Computed values

With HSE06, we obtain for a neutral Na vacancy (site 2 of 2) in Na2InBiI6 (R3) (40-atom cell) a calculated widest gap near the Fermi level of 1.760 eV and a calculated gap between filled and empty levels of 0.000 eV.